Simulation summary

α-Pb3O2(SO4) by r²SCAN+rVV10 => compression modulus 54 GPa